PBEsol gives the band of the rock of CH3 bonded to N (mixed with the Hf-N stretch of N bonded to two C and Hf; the 4th highest in wavenumber of 4 such; one mode per cell) at the reacting site after the step N-H* + HfCp(NMe2)3 → N-Hf(C5H5)(NMe2)2* + HNMe2 on β-Si3N4(0001) covered with NH2 (6.0 nm⁻²) and NH (6.0 nm⁻²) (cell area 1.5 nm²) (remark: not checked against measurements; the product may have lower forms; less sure, as it couples to atoms that were held; rough, from few k-points) an infrared intensity (per cell, summed over both in-plane directions) of 10 km/mol.
r²SCAN+rVV10//rev-vdW-DF2 predicts that the reaction Al(C2H5)3* + TiCpCl3* → Al(C2H5)3Cl* + TiCpCl2* on Al-terminated γ-TiAl(110) (remark: this method puts whole depositions too far uphill; the energy of spin polarization is rev-vdW-DF2's; the slab's lower magnetic state isn't used) has a reaction energy (each species adsorbed separately) of -0.78 eV.
r2SCAN predicts that interstitial O at the Si-terminated CoSi2(111)/Si-terminated 3C-SiC(111) coincidence interface (interfacial solute density of one atom per 1.10 nm², 9:13 surface cells in coincidence at 13.9°, SiC side strained by 1.5% and 1.5%) (remark: not checked against measurements; an idealized interface, with no sites tried inside the SiC; includes a transfer of charge that parted faces wouldn't have) has a free-surface segregation energy from an interstitial site in bulk CoSi2 (negative if bound) (solute on the SiC fracture surface) of -2.78 eV.
RPBE//rev-vdW-DF2 gives the surface reaction cyclo[CH(SiCl)CHCHCHCH]* → (C5H5)* + SiCl* over the Ni/Si-terminated (111) plane of NiSi (remark: the saddle has no imaginary mode on a rigid slab) an activation barrier from the adsorbed reactant of 0.49 eV.
PBEsol predicts that polar o-HfO2 with 12.5% of the cations replaced by Sc and 3.12% of the O sites left vacant as compensation (unstressed, one Hf28Sc4O62 special quasi-random structure, single-domain, long axis labelled 1, positive 3 along the polarization relative to the fluorite parent phase) (remark: not checked against measurements) has an elastic constant C44 of 76 GPa, an elastic constant C55 of 74 GPa and an elastic constant C66 of 108 GPa.
scalar-relativistic r²SCAN predicts that a single gas-phase pair of neutral Ne and Tl atoms (μ < 0 if Tl is δ−, lowest-energy electronic solution found) has a dipole moment (2 Å apart) of -1.68 D, a dipole moment (2.2 Å apart) of -1.19 D, a dipole moment (2.4 Å apart) of -0.81 D, a dipole moment (2.6 Å apart) of -0.54 D, a dipole moment (2.8 Å apart) of -0.35 D and a dipole moment (3 Å apart) of -0.23 D.
ωB97X-D3(BJ) gives the gas-phase protolysis MoCp(CO)2(NO) + CH3OH → Mo(CH3O)(CO)2(NO) + CpH an activation entropy at 298 K and 1 bar (from separated reactants, singlet path) of -163.7 J/(mol K) and a zero-point contribution to the activation enthalpy (from separated reactants, singlet path) of -11.5 kJ/mol.
r²SCAN+rVV10 predicts that one Ne atom in amorphous HfSiO4 network (TS geometry, bottleneck site of one supercell, within a ring formed by 2 Hf, 3 Si and 5 O atoms, centred 2.26 Å from the closest atom of the undistorted network, shortest contact Ne···O = 2.47 Å) (remark: a learned potential made the glass; the top is approximate, as no saddle converged) has a Bader charge of Ne of -0.04 e, a largest displacement of an atom of the glass of 0.20 Å and a strain energy of the glass of 0.09 eV.
optB88-vdW//r²SCAN+rVV10 predicts that the reaction HfCp(OMe)3 → Hf(OMe)3* + C5H5* (HfCp(OMe)3 = (cyclopentadienyl)trimethoxohafnium) on bare Mo(110) surface (1.12 nm² supercell) (remark: not checked against measurements) has a reaction energy (from the separated reactants to the adsorbed products) of -3.19 eV.
transition-state theory on HSE06-D3(BJ)//r²SCAN+rVV10 predicts that the reaction O-H* + Ru(chd)(CO)3 → O-Ru(CO)3(chd·H)* (Ru(chd)(CO)3 = tricarbonyl(1,3-cyclohexadiene)ruthenium) at a full inhibitor layer of (dimethylamino)trimethylsilane (bound by SiMe3(NMe2) + H* → SiC3H9* + C2H7N; 2.8 per nm²), less one molecule per cell, on a-SiO2 slab with 4.1 surface OH per nm² (1.45 nm² surface unit cell, gas-phase pressure of 10 Pa) (remark: not checked against measurements; one patch of a glass that a learned potential made; the slab has a lower form; with estimated vibrations) has a log10 of the rate constant of the reaction from the adsorbed state in s⁻¹ (250 °C) of -6.7.
r²SCAN on r²SCAN+rVV10 geometries predicts that an O atom (bonded to C, and to Si of the surface) of intact adsorbed acetone on clean Si-Co-Si trilayer-terminated CoSi2(111) (at a coverage of 0.91/nm²) (remark: a bond of the surface opens) has a Bader charge of O (ground state) of -1.32 e, a Bader charge of O (with the core hole, counting its charge) of -0.81 e and an adsorbate's gain of Bader electrons with the core hole (which overstates the charge transfer) of 0.43.
RPBE//rev-vdW-DF2 gives the surface reaction cyclo[CH(SiCl2)CHCHCHCH](ads) → Cp(ads) + SiCl2(ads) on Si-terminated IrSi(011) in the b < a < c setting an activation barrier from the adsorbed reactant of 1.09 eV.